Simulation summary

At the DFT (r2SCAN) level, an O atom (bonded to 4 Zn; 2.96 Å from the defect) at an O vacancy holding one H (charge +1; as H on metal; the missing O was bonded to 1 Ga and 2 Zn; nearest metals Zn at 1.7 Å, Zn at 1.9 Å, Ga at 2.4 Å, Zn at 2.8 Å and Zn at 2.8 Å) in amorphous GaZnO_x (Ga/Zn = 1/5) (remark: not checked against measurements; a learned potential made the glass; without the cell's charged background, about 0.2 eV higher per unit of positive charge; with the core hole its sign may differ) shows an initial-state O 1s binding-energy shift (relative to its element's mean in the defect-free film) of 0.06 eV and an initial-state O 1s binding-energy shift (relative to the same atom without the defect) of -0.11 eV.
At the DFT (r2SCAN) level, an O atom (neighbours In at 2.05 Å (which has 5 O), In at 2.09 Å (5 O), In at 2.18 Å (5 O); 2.56 Å from the defect) at an O vacancy holding one H (charge +1; as H on metal; the missing O was bonded to 3 In and 1 Ga; nearest metals Ga at 1.8 Å, In at 2.2 Å, In at 2.5 Å, In at 2.8 Å and In at 3.6 Å) in amorphous In-Ga-Zn oxide (In:Ga:Zn = 10:1:1) (remark: not checked against measurements; a learned potential made the glass; the structure isn't a minimum in HSE06; without the cell's charged background, about 0.2 eV higher per unit of positive charge; with the core hole its sign may differ) shows an initial-state O 1s binding-energy shift (relative to its element's mean in the defect-free film) of 0.15 eV and an initial-state O 1s binding-energy shift (relative to the same atom without the defect) of 0.32 eV.
At the DFT (r2SCAN) level, an O atom (bonded to 1 In and 3 Zn; 3.49 Å from the defect) at interstitial H (charge -1; as a hydroxyl; nearest metals Zn at 2.4 Å, Zn at 2.4 Å, Zn at 2.7 Å, Zn at 2.7 Å and Zn at 3.0 Å) in amorphous InZnO_x (In/Zn = 1/5) (remark: not checked against measurements; a learned potential made the glass; it may ionize in a larger cell; metals trap two of the electrons, and in HSE06 such forms are almost never as stable as charge +1; includes a lasting rearrangement of the glass; without the cell's charged background, about 0.2 eV higher per unit of positive charge; with the core hole its sign may differ) shows an initial-state O 1s binding-energy shift (relative to its element's mean in the defect-free film) of -0.22 eV and an initial-state O 1s binding-energy shift (relative to the same atom without the defect) of -0.01 eV.
At the DFT (r2SCAN) level, an O atom (bonded to 1 Ga and 2 Zn; 3.95 Å from the defect) at an O vacancy holding two H (charge +2; as one H on metal and a hydroxyl; the missing O was bonded to 2 Ga and 1 Zn; nearest metals Ga at 1.8 Å, Ga at 1.9 Å, Zn at 2.6 Å, Zn at 3.2 Å and Ga at 3.4 Å) in a-InGaZnO (In:Ga:Zn = 1:3:6) (remark: not checked against measurements; a learned potential made the glass; without the cell's charged background, about 0.2 eV higher per unit of positive charge; with the core hole its sign may differ) shows an initial-state O 1s binding-energy shift (relative to its element's mean in the defect-free film) of -0.06 eV and an initial-state O 1s binding-energy shift (relative to the same atom without the defect) of 0.18 eV.